Simulation summary

Task: estimate the DD-PBE0 on HSE06 geometries result for the Vac(In)-Zr(In) complex in cubic diindium trioxide (charge -1, spin 1/2, on the In site with 6 O at a mean 2.18 Å and the In site with 6 O at a mean 2.19 Å, about C1 symmetry, nucleus: In with 6 O at 2.14 to 2.20 Å, 4.51 Å from the atom with the most spin) (remark: this charge is never the stable one; the isotropic part lacks core polarization).
Answer: indium-115 isotropic HFC constant -21.9 MHz and b(¹¹⁵In) (A∥ = a + 2b) 1.16 MHz